{"formula": "Pb3Sb8", "sg": "R-3m", "case": "element: Sb", "xc": "r2SCAN+rVV10", "range of ¹²¹Sb isomer shifts across sites [mm/s]": 2.21, "¹²¹Sb quadrupole coupling constant [mm/s]": 4.29}